Calculated properties

Task: estimate the optB88-vdW result for the (10-10) surface of Y3Ir2AgIn3 (P-62m) (13.1 Å film) (remark: doubtful: it includes the strain energy of another functional's geometry).
Answer: surface formation energy 1.37 J/m²

Task: estimate the TM result for the (100) surface plane of Ba2YO3F (P4/nmm, No. 129) (slab thickness = 4.3 Å).
Answer: ionization potential 3.76 eV